DFT results

With r²SCAN, we obtain for a peroxide O-O bond arising from self-trapping of holes (net charge +2) in amorphous In-Ga-Zn-O with [In]:[Ga]:[Zn] = 1:1:4 (on atoms within a few Å of an O site at the top of the valence band, originally bonded to Zn at 1.90 Å, Zn at 2.00 Å, Zn at 2.04 Å, Zn at 2.05 Å, Fermi level at the conduction band minimum, against the perfect film) (remark: a learned potential made the glass; not checked against measurements, and a related check on crystals missed; one site in one model; includes a lasting rearrangement of the glass; the holes would rather be in the valence band) an E_f (q = +2) of 2.85 eV.
Calculations on an O vacancy with added N near the interface of amorphous HfO2 on amorphous In2O3 (5.4 Å into the amorphous HfO2 from interface 1) with HSE (remark: one site in one model; a nearby site is lower; a lower state of another sort isn't counted; a lower structure may be missing; the defect moves or rebonds away from this site; an unsure charge correction; not checked against measurements) yield a binding energy of N relative to a free N atom (positive if bound), Fermi level at the VBM of amorphous In2O3 of 6.30 eV and a binding energy E_b referenced to an isolated N atom, positive for a bound state, for the Fermi level at the middle of the amorphous In2O3 band gap of 4.27 eV.
With ωB97M-V//r2SCAN+rVV10, we obtain for the reaction Ta(NtBu)(NMe2)3 → TaC10H27N4* (in which the surface's N-Si bond parts; Ta(NtBu)(NMe2)3 = (tert-butylimido)tris(dimethylamido)tantalum) on amorphous Si3N4, surface groups: 4.3 NH2/nm² + 4.3 NH/nm² (A = 1.16 nm² per cell) (remark: r2SCAN+rVV10 missed its lab check on barriers; crowded by its periodic images; its edge-sharing tetrahedra may be unusually reactive; one patch of a glass that a learned potential made; the slab has a lower form) an activation barrier from the adsorbed state of 1.22 eV.
Calculations on gaseous Al(CF3)Cl2 (name: dichloro(trifluoromethyl)aluminium) with ωB97M-V//ωB97X-D3(BJ) (remark: not checked against measurements) yield a vertical electron affinity (VEA) of 0.09 eV, an adiabatic electron affinity of 1.52 eV and a vertical detachment energy (VDE) of the anion of 2.67 eV.
With scalar-relativistic MP2, we obtain for an isolated neutral S–Re atom pair (zero of energy at infinitely separated atoms, lowest electronic state obtained) (remark: not checked against measurements) an interatomic potential at 0.4 Å of 3269.6 eV, an interatomic potential at 0.45 Å of 2307.4 eV, an interatomic potential at 0.5 Å of 1655.7 eV, an interatomic potential at 0.6 Å of 908.4 eV, an interatomic potential at 0.7 Å of 536.1 eV and an interatomic potential at 0.8 Å of 327.5 eV.
With HSE, we obtain for the W_Al defect in α-Al2O3 in R-3c (charge q = 0, 2S = 3) a distance between W and its 3 nearest O neighbours of 2.03 Å, a spring constant along the W–O axis for each of the 3 nearest O atoms of 14.7 eV/Å², a d(W–O) for the 4th–6th nearest O atoms of 2.08 Å and a bond-stretching force constant k between W and its 4th through 6th closest O atoms of 11.1 eV/Å².
Calculations on the Fe_C defect in 4H-SiC (4H, C k site, neutral charge state, off-site Fe (interstitial–vacancy-like), defect concentration 1×10²⁰ cm⁻³, directionally averaged) with HSE06 (partly with r2SCAN force constants) + T-matrix and Boltzmann transport (remark: the same calculation in r2SCAN missed its lab check; from a small supercell, whose images affect the defect strongly) yield a phonon heat conductivity at a temperature of 200 K of 271 W/mK, a phonon heat conductivity at a temperature of 400 K of 121 W/mK and a phonon heat conductivity at a temperature of 600 K of 84.8 W/mK.
Calculations on dissociative electron attachment to gas-phase W(N2) giving W⁻ + N2 with PBE0-D3(BJ)//ωB97X-D3(BJ) (remark: not checked against measurements; includes a large, rough spin-orbit shift; a ground state's spin is unsure) yield a 0 K thermochemical limit for the reaction of -0.23 eV.
With HSE06 ΔSCF, we obtain for a Si atom (bonded to 3 Si at 2.36 to 2.37 Å and 1 Ge at 2.39 Å; 8.8 Å into the Si0.75Ge0.25 from the interface) in a stack of SiO2 on strain-free, (001)-oriented Si0.75Ge0.25 (remark: atoms' shifts narrowly missed their lab check; one small model of the interface; the alloy is an ordered stand-in; the frozen core made Si's shifts 12% too large in test molecules) a ΔBE(Si 2p) vs. the Si0.75Ge0.25 interior mean of 0.00 eV.
With r2SCAN+rVV10//rev-vdW-DF2, we obtain for adsorbed CH2CHI on Rh(111) (remark: the same calculation in rev-vdW-DF2 missed its lab check; some starts fell apart, so it may be short-lived; the slab's lower magnetic state isn't used) an adsorption energy, with more negative values meaning stronger binding of -2.49 eV and a formation energy taking CH4(g), HI(g) and H2(g) as reference states of 0.71 eV.
With PBEsol (partly with r2SCAN force constants) + T-matrix and Boltzmann transport, we obtain for interstitial H in diamond cubic Si in Fd-3m (charge +1, no free-carrier scattering) (remark: the same calculation in r2SCAN missed its lab check on dopants that give free carriers; rough, as an atom is too loosely held to be harmonic; rough, as it relaxed to another structure than r2SCAN's; that move may be an artifact of one k-point; rough, as its distortion may be an artifact of one k-point) a lattice thermal conductivity at 300 K for a defect concentration of 1 × 10¹⁷ cm⁻³ of 131 W/mK, a lattice thermal conductivity at 300 K for a defect concentration of 1 × 10¹⁸ cm⁻³ of 130 W/mK, a κ_L at 300 K with 1 × 10¹⁹ defects/cm³ of 122 W/mK, a lattice thermal conductivity κ_L (300 K, 1e20 defects/cm³) of 92.3 W/mK and a κ_ph (T = 300 K, n_def = 1 × 10²¹ cm⁻³) of 49.0 W/mK.
With scalar-relativistic MP2, we obtain for an isolated neutral F–Ca atom pair (zero of energy at infinitely separated atoms, lowest electronic state obtained) (remark: not checked against measurements) an interatomic potential at 0.4 Å of 843.5 eV, an interatomic potential at 0.45 Å of 633.2 eV, an interatomic potential at 0.5 Å of 472.6 eV, an interatomic potential at 0.6 Å of 258.8 eV, an interatomic potential at 0.7 Å of 144.1 eV and an interatomic potential at 0.8 Å of 83.38 eV.
With a collision-limit estimate on r2SCAN-D4//PBE0-D3(BJ), we obtain for the gas-phase reaction Te(CF3)Cl → TeCl + CF3 (remark: not checked against measurements; spin-orbit coupling is treated only roughly) a log10 of the upper-bound first-order rate constant (s⁻¹) in the high-pressure limit at 200 °C of -2.5, a log10 of the upper-bound first-order rate constant (s⁻¹) in the high-pressure limit at 300 °C of 1.1 and a log10 of the upper-bound first-order rate constant (s⁻¹) in the high-pressure limit at 400 °C of 3.6.
Calculations on one H2S molecule on free-standing graphene with a six-atom hole (one ring) whose 6 rim atoms each carry one H with transition-state theory on HSE06-D3(BJ) on r2SCAN+rVV10 geometries (remark: not checked against measurements; rough, by a factor of ten or more; no tunnelling) yield a log10 of the permeation rate per pore in s⁻¹ from the gas at 1 bar and 25 °C of -47.5 and a log10 of the permeation rate per pore in s⁻¹ from the gas at 1 bar and 400 °C of -18.8.
With r²SCAN, we obtain for the Ti_Hf defect in ordered Hf0.5Zr0.5O2 in P-1 (ordered phase of the alloy) (remark: the spin is unsure) a no. of unpaired e⁻ (charge 0) of 0.0, a no. of unpaired e⁻ (charge -1) of 1, a no. of unpaired e⁻ (charge -2) of 2, a μ_Ti in the PAW sphere at defect charge state q = -1 of 0.86 Bohr magnetons and a μ_Ti in the PAW sphere at defect charge state q = -2 of 1.39 Bohr magnetons.
Calculations on silicon–hydrogen bond cleavage by the OH⁻ ion in water for silicon modeled as a Si(SiH3)2F-H cluster (3 extra explicit H2O, [etchant] = 1 M, associative pathway) with DLPNO-CCSD(T)/CBS//B3LYP-D4 plus ωB97M-V/SMD solvation (remark: this method missed its lab check; in ωB97M-V/SMD it lies below a neighboring minimum, so is no barrier from that side) yield a G_rel of the 1st TS (Si–O formation with 2-fold H transfer, 25 °C, separated reactants as reference) of 39.3 kJ mol⁻¹.
Calculations on a 6-atom Rh cluster on monolayer MoS2 (lowest form found, unreacted with the surface) with GGA-PBEsol (remark: the same calculation in r2SCAN+rVV10 missed its lab check; rests on an intact structure that is metastable against reacting with the surface) yield a reaction energy for dissociation into adsorbed fragments of 3 and 3 atoms of 1.60 eV.
With r²SCAN, we obtain for self-localized holes in the peroxide configuration (q = +2) in an amorphous In-Ga-O network with 1 In to every 5 Ga (charge +2, as a peroxide ion, with O bonded to Ga at 1.97 Å, Ga at 2.00 Å, and O bonded to Ga at 1.99 Å, In at 2.27 Å) (remark: a learned potential made the glass; the holes would rather be in the valence band) an interatomic distance in the O–O bond of 1.473 Å, a highest harmonic LVM wavenumber of the defect in a rigid host of 901 1/cm and an average Bader charge of those O atoms of -0.69 e.
With ωB97M-V//ωB97X-D3(BJ), we obtain for the gas-phase dissociation Ta(NEtMe)3⁺ → Ta(NEtMe)2 + NEtMe⁺ (rearranged) (remark: not checked against measurements) an energy change on dissociation at 0 K of 3.98 eV.
Calculations on surface scission of the Al–N(CH3)2 bond, Al(N(CH3)2)* → Al* + N(CH3)2*, on CoAl(110) with mixed Al/Co termination with r2SCAN+rVV10//rev-vdW-DF2 (remark: the same calculation in rev-vdW-DF2 missed its lab check; the slab's lower magnetic state isn't used) yield a reaction barrier measured from the adsorbed reactant of 1.23 eV.
With PBE0-D3(BJ) on r2SCAN+rVV10 geometries, we obtain for the reaction Ti-O + NH3 → Ti-NH2 + H-O of one molecule with one Ti-O bond in amorphous TiO2 (at one 1.82 Å bond picked as typical, with the attacked Ti bonded to 5 O, and the leaving O to 2 Ti at an angle of 146° to the bond) (remark: a learned potential made the glass; the attacked bond doesn't fully break) a calculated Γ-point band gap of the cell at the transition state of 4.66 eV and a calculated Γ-point electronic gap of the cell in the reaction's final state of 4.57 eV.
Calculations on Ta(N(CH3)2)5 adsorbed on N-terminated ε-TaN(10-11) with rev-vdW-DF2 (remark: some starts fell apart, so it may be short-lived) yield a ΔE_ZPE,ads of 0.1 eV, a total net Bader charge summed over the adsorbate atoms of -0.23 e, a ΔΦ upon adsorption (1 adsorbate per 1.96 nm²) of -0.85 eV and a largest harmonic frequency of the adsorbed species of 3096 1/cm.
Calculations on an O vacancy near where Al2O3 meets the (0001) face of 4H-SiC (1.8 Å into amorphous Al2O3 from interface 2 (C face, (000-1), of 4H-SiC), site bonded to 3 Al) with HSE (remark: one site in one model; the glass itself may hold the carrier; includes a wider rearrangement of the stack; not converged with the cell's size; a lower structure may be missing; this method missed its lab check) yield a defect level (+2/+1) above E_V of 4H-SiC of 0.93 eV, a +2/+1 ionization level below the CBM of 4H-SiC of 2.20 eV, an E_t − E_v (+2/+1), a-Al2O3 of 3.21 eV and a depth of the (+2/+1) defect level below the conduction band edge of amorphous Al2O3 of 2.22 eV.
With detailed balance with unit sticking on r2SCAN+rVV10//rev-vdW-DF2, we obtain for TiCpCl3 adsorbed on N/Ti-terminated TiN(100) (remark: the same calculation in rev-vdW-DF2 missed its lab check on binding energies) a log10 of the thermal desorption rate constant k_des in s⁻¹ at 200 °C of -9.5, a log10 of the thermal desorption rate constant k_des in s⁻¹ at 300 °C of -4.9 and a log10 of the thermal desorption rate constant k_des in s⁻¹ at 400 °C of -1.7.